Calculations on a neutral Po vacancy in beta-Po (32-atom supercell, referenced to the pure elements) with PET-MAD-S 1.6 (machine-learned potential) (remark: doubtful) yield a ΔEf of 0.29 eV. With r2SCAN+D3(BJ), we obtain for a neutral F vacancy in CsSrF3 (R-3c) (30-atom cell, from the pure elements) a ΔEf of 6.63 eV. Calculations on a neutral Zr monovacancy (next to 3 C and 3 N) in C₂N₅Zr₇ (P1̄) (28-atom supercell, referenced to the pure elements) with HSE06 (remark: doubtful: it includes the strain energy of another functional's geometry) yield a ΔEf of 5.31 eV. Calculations on a neutral Cr vacancy in CrGe2F6 (P-1) (36-atom cell, from the pure elements) with BEEF-vdW (remark: doubtful: it includes the strain energy of another functional's geometry) yield a ΔEf of 0.10 eV. With LDA, we obtain for a neutral Tl self-interstitial in AsCl₆K₂Tl (R3) (30-atom supercell, referenced to the pure elements) (remark: doubtful: it includes the strain energy of another functional's geometry) a ΔEf of 1.26 eV. Calculations on a neutral Rh monovacancy (5-fold site) in MgRh₆Si₄ (P6̄m2) (33-atom supercell, referenced to the pure elements) with r2SCAN yield a ΔEf of 2.28 eV. With PET-OMat-S (machine-learned potential), we obtain for a neutral Al monovacancy (next to 1 As and 3 P) in ordered Ga₀.₂₅Al₀.₇₅P₀.₇₅As₀.₂₅ (Cm) (32-atom supercell, referenced to the pure elements) a ΔEf of 4.84 eV. With MACE-MPA-0 (machine-learned potential), we obtain for a neutral Si monovacancy (site 1 of 3) in Ca₂CoPt₃Si₄ (P4̄m2) (30-atom supercell, referenced to the pure elements) a ΔEf of 1.03 eV. Calculations on a neutral Y antisite on the Sc site (site 2 of 4) in AlN₆Sc₄Y (Cm) (24-atom supercell, referenced to the pure elements) with SevenNet-0 (machine-learned potential) yield a ΔEf of 0.94 eV. With HSE06, we obtain for a neutral Ag antisite on the Au site (next to 1 Ag, 1 Pd and 6 Sn) in AgAu₄Pd₃Sn₈ (P3̄m1) (48-atom supercell, referenced to the pure elements) (remark: doubtful: it includes the strain energy of another functional's geometry) a ΔEf of 0.53 eV. With SevenNet-0 (machine-learned potential), we obtain for a neutral Ni-on-La antisite in MgLa2Ni4Ge3 (P-4m2) (30-atom cell, from the pure elements) a ΔEf of 3.21 eV. With PBEsol, we obtain for a neutral Y monovacancy in monoclinic F₆KRb₂Y (40-atom supercell, referenced to the pure elements) a ΔEf of 18.53 eV.